rhombohedral ZnNiF$_{6}$ in No. 148 | r2SCAN+rVV10 | density: 4.61 g/cm^3 | E$_{hull}$ (compound itself excluded from the hull): -99 meV/atom | cohesive energy per atom: 3.58 eV per atom
orthorhombic Nb$_{3}$Ru$_{2}$CuSn$_{3}$ (021) surface in No. 44 | r²SCAN (remark: may be polar) | surface energy per unit area: 2.0 J/m2
Li2PdCl6 in R-3, (0001) surface | r2SCAN+rVV10 | VBM depth below vacuum (semi-local functional): 8.17 eV | electron affinity χ from a semilocal functional: 6.25 eV
YCu4Al8 in I4/mmm | r²SCAN | magnetization M: 0.0 μB/atom
Si: the Si(001) surface with 3 O and 2 Si added, structure ab8391 | r²SCAN | energy relative to the initial configuration: -3.28 eV
monoclinic Zr$_{2}$TeO$_{6}$ in No. 15 | r2SCAN+rVV10 | magnetization M: 0.0 μB/atom
orthorhombic Ba$_{2}$SrBr$_{6}$ in No. 71 | r2SCAN+U, at the ground state's structure | estimated depth of the Eu²⁺ 5d level below the conduction band minimum: 1.18 eV
Al-doped 4H-SiC (10^20.7 cm⁻³) grown at 1200 °C with an anion share of 0.9 | VASP (PBEsol) | log10 of the p-type carrier density in 1/cm³: 20.70 | acceptor ionization energy: 0.160 eV | supersaturation Δμ: 0.799 eV
monoclinic Hg$_{2}$GeO$_{4}$ in No. 15 | r2SCAN+rVV10 | density: 8.71 g/cm^3 | E$_{hull}$ (compound itself excluded from the hull): 50 meV/atom | cohesive energy per atom: 3.44 eV per atom
tetragonal lithium hexafluorostannate in No. 136 | r²SCAN | magnetization M: 0.0 μB/atom
hexagonal BaZnOSe in No. 186 | r²SCAN | E$_{f}$: -2.0 eV per atom
cubic RhSbS in No. 198 | r2SCAN+rVV10 | magnetization M: 0.0 μB/atom
tetragonal ordered Mg$_{0.5}$Zn$_{0.5}$O in No. 141 | r²SCAN | E$_{f}$: -2.3 eV per atom
monoclinic InTiSBr$_{5}$ in No. 10 | HSE | calculated minimum direct band gap: 2.70 eV
Σ5(310) Ag boundary containing Pt and Y solutes | VASP (PBEsol) | work of separation per unit area: 2.33 J/m2 | GB segregation energy: -1.04 eV per solute | excess free volume per unit boundary area: 1.80 angstrom
orthorhombic LaMgSn (101) surface in No. 62 | r²SCAN | surface energy per unit area: 0.9 J/m2